Formula  Method  Remark  Result
Al2O3/Na2O-doped SiO2 glass (10.9 mol% Al2O3 and 10.3 mol% Na2O)  r2SCAN with HSE06's shift  a learned potential made the glass  calculated Tauc band gap 6.65 eV; refractive index at a wavelength of 633 nm 1.479
amorphous As41Ge27Te32  r2SCAN with HSE06's shift  a learned potential made the glass; this method failed a lab check: Tauc gap, between like materials  calculated Tauc band gap 0.565 eV
amorphous As25Ge15S60  r2SCAN+D3  a learned potential made the glass  formation energy per atom (ΔE_f) -0.165 eV atom⁻¹
SiO2-Al2O3-Y2O3 glass (21.4 mol% Al2O3 and 21.4 mol% Y2O3, balance SiO2)  r2SCAN+rVV10  a learned potential made the glass  gravimetric density 3.557 g/cm³; tensile modulus 100 GPa; mean cationic coordination number ⟨CN⟩ 4.92; average nearest-neighbor bond length 1.960 Å; formation energy per atom (E_form) -3.32 eV atom⁻¹